Computed values

We ran RPBE on r2SCAN geometries on a Na$_\text{Al}$ center in vanadium aluminium carbide in P6$_3$/mmc (remark: not checked against measurements) and found that its dissolution energy of Na with elemental bulk Na and Al as reference states is 3.02 eV. We ran PBEsol on r2SCAN geometries on a vanadium interstitial in dititanium nitride in P4$_2$/mnm (remark: not checked against measurements) and found that its dissolution energy of V, referenced to bulk V is 4.51 eV. We ran HSE06 on r2SCAN geometries on an Ni atom dissolved interstitially in amorphous TiO$_2$ (charge +2, Fermi level at mid-gap, mean over cells' lowest sites) (remark: not checked against measurements; a learned potential made the glass) and found that its solution energy relative to a free Ni atom is -5.87 eV. When Ti on Si's site in IrSi in Pnma is calculated with optB86b-vdW on r2SCAN geometries (remark: not checked against measurements), the dissolution energy of Ti with elemental bulk Ti and Si as reference states is 0.35 eV. We ran r2SCAN+rVV10 on r2SCAN geometries on an extra Mo atom in amorphous SiOₓ with x = 1.75 (charge +1, Fermi level at mid-gap, mean over cells' lowest sites) (remark: not checked against measurements; the glass is a bond-switching model) and found that its E$_{sol}$ (ref. bulk Mo) is 4.74 eV and its solution energy relative to a free Mo atom is -1.25 eV. When a Ta$_\text{Al}$ center in TiAlN$_2$ in I4$_1$/amd (an ordered alloy) is calculated with PBEsol on r2SCAN geometries (remark: not checked against measurements), the dissolution energy of Ta with elemental bulk Ta and Al as reference states is -0.34 eV. When K on Ni's site in Ni2Si in Pnma (the lowest of the inequivalent sites, rich limits set by the pure elements or spontaneous vacancies, ignoring other compounds) is calculated with optB86b-vdW on r2SCAN geometries (remark: not checked against measurements), the defect formation energy of dissolved K, Ni-rich chemical potentials, bulk K reference is 5.80 eV and the defect formation energy of dissolved K, Si-rich chemical potentials, bulk K reference is 5.00 eV. We ran r2SCAN on an B atom dissolved interstitially in amorphous Ta$_{40}$W$_{35}$Si$_{25}$ (relaxed from the largest voids, mean over sites) (remark: not checked against measurements; a learned potential made the glass; the glass settled further at some sites) and found that its E$_{sol}$ (ref. bulk B) is -0.53 eV. When an Ti atom dissolved interstitially in amorphous AlN (charge +1, Fermi level at mid-gap, mean over cells' lowest sites) is calculated with DD-PBE0 on r2SCAN geometries (remark: not checked against measurements; a learned potential made the glass; an electronic state is unsure), the solution energy relative to a free Ti atom is -4.48 eV. We ran PBEsol on r2SCAN geometries on a Mg$_\text{i}$ center in moly disilicide in I4/mmm (remark: not checked against measurements; may not be converged with the cell's size; it pushes an atom of Si off its site) and found that its dissolution energy of Mg, referenced to bulk Mg is 6.01 eV. We ran PBEsol on r2SCAN geometries on an Ru atom dissolved interstitially in amorphous ZrSiO$_4$ (charge 0, mean over cells' lowest sites) (remark: not checked against measurements; a learned potential made the glass) and found that its E$_{sol}$ (ref. bulk Ru) is 3.37 eV and its solution energy relative to a free Ru atom is -4.39 eV. We ran r2SCAN on one Cl atom captured by the Mo monovacancy in molybdenum monophosphide in P$\bar{6}$m2 (Cl next to 2 Mo and 6 P, including the vacancy's formation, Cl taken from Cl2 gas, removed Mo referred to the pure element) (remark: not checked against measurements) and found that its E$_{sol}$ (no ZPE) is 5.11 eV and its dissolution energy including zero-point vibrational energy is 5.15 eV. When a Sn$_\text{Zr}$ center in zirconium(IV) carbide in Fm$\bar{3}$m (rich limits set by the pure elements or spontaneous vacancies, ignoring other compounds) is calculated with RPBE on r2SCAN geometries (remark: not checked against measurements), the defect formation energy of dissolved Sn, Zr-rich chemical potentials, bulk Sn reference is 4.75 eV and the defect formation energy of dissolved Sn, C-rich chemical potentials, bulk Sn reference is 3.87 eV. We ran optB86b-vdW on r2SCAN geometries on an Y$_\text{Al}$ center in scandium trialuminide in Pm$\bar{3}$m (remark: not checked against measurements) and found that its dissolution energy of Y with elemental bulk Y and Al as reference states is 1.67 eV. We ran optB86b-vdW on r2SCAN geometries on interstitial Ge in TiB2 in P6/mmm (remark: not checked against measurements; may not be converged with the cell's size; it pushes an atom of B off its site) and found that its dissolution energy of Ge, referenced to bulk Ge is 9.50 eV. When Li on Pt's site in PtAl2 in Fm-3m is calculated with RPBE on r2SCAN geometries (remark: not checked against measurements), the dissolution energy of Li with elemental bulk Li and Pt as reference states is 3.39 eV. We ran RPBE on r2SCAN geometries on an Bi atom dissolved interstitially in amorphous Ni$_{50}$Ta$_{50}$ (relaxed from the largest voids, mean over sites) (remark: not checked against measurements; a learned potential made the glass) and found that its E$_{sol}$ (ref. bulk Bi) is 2.45 eV and its insertion energy at the transition state of the easiest hop, with respect to bulk Bi is 3.93 eV. When one Ar atom in vitreous ZrSiO$_4$ (at one cell's lowest site, centred 2.78 Å from the nearest atom of the undisturbed glass, closest contact Ar to O 2.94 Å) is calculated with r2SCAN on r2SCAN+rVV10 geometries (remark: not checked against measurements; a learned potential made the glass), the binding energy of the dissolved species in the host (free gas as zero, negative if bound) is 0.16 eV. When one Kr atom in vitreous Ta$_2$O$_5$ (at one cell's lowest site, centred 2.34 Å from the nearest atom of the undisturbed glass, closest contact Kr to O 2.70 Å) is calculated with r2SCAN+rVV10 (remark: not checked against measurements; a learned potential made the glass), the binding energy of the dissolved species in the host (free gas as zero, negative if bound) is 1.12 eV and the zero-point correction to the dissolution energy is 0.02 eV. When a Sb$_\text{W}$ center in wolfram in Pm$\bar{3}$n (the lowest of the inequivalent sites) is calculated with RPBE on r2SCAN geometries (remark: not checked against measurements), the dissolution energy of Sb, referenced to bulk Sb is 1.99 eV. When one F atom captured by the B monovacancy in hafnium diboride in P6/mmm (F next to 3 Hf and 4 B, including the vacancy's formation, F taken from HF with release of H2, removed B referred to the pure element) is calculated with r2SCAN+rVV10 on rescaled r2SCAN geometries (remark: not checked against measurements), the E$_{sol}$ (no ZPE) is 5.53 eV and the zero-point-corrected dissolution energy (zero-point term from r²SCAN) is 5.51 eV. We ran DD-PBE0 on r2SCAN geometries on Ti interstitial in hydrogenated amorphous silicon nitride (a-SiN:H, 20 at.% H) (charge 0, mean over cells' lowest sites) (remark: not checked against measurements; the glass is a bond-switching model; this method may prefer other sites) and found that its solution energy relative to a free Ti atom is -4.77 eV. When one B atom captured by the Al monovacancy in niobium trialuminide in I4/mmm (the lowest of the inequivalent Al sites, B next to 4 Nb and 8 Al, including the vacancy's formation, B taken from α-rhombohedral B, removed Al referred to the pure element) is calculated with RPBE on rescaled r2SCAN geometries (remark: not checked against measurements), the E$_{sol}$ (no ZPE) is 1.83 eV. When a Ga$_\text{Si}$ center in niobium disilicide in P6$_2$22 (rich limits set by the pure elements or spontaneous vacancies, ignoring other compounds) is calculated with optB86b-vdW on r2SCAN geometries (remark: not checked against measurements), the defect formation energy of dissolved Ga, Nb-rich chemical potentials, bulk Ga reference is -0.40 eV and the defect formation energy of dissolved Ga, Si-rich chemical potentials, bulk Ga reference is 0.40 eV.